Computed values

compound & case & theory & remark & γ$_{surf}$ [J m⁻²] \\
\hline
(100) D022 Al$_{3}$Ta surface & slab thickness = 3.9 Å & PBEsol & doubtful: it includes the strain energy of another functional's geometry & 2.19 \\